Computed values

With PBEsol on HSE06 geometries, we obtain for Sc on Mg's site next to a vacancy of Mg in MgO in Fm-3m (charge +2, spin 3/2, about C2v symmetry, nucleus: Mg with 6 O at 2.03 to 2.20 Å, 4.78 Å from the atom with the most spin, mean of 2 alike) a quadrupole coupling eQVzz/h of ²⁵Mg of 1.60 MHz and a net spin on the atom (in its Voronoi cell) of 0.005 electrons.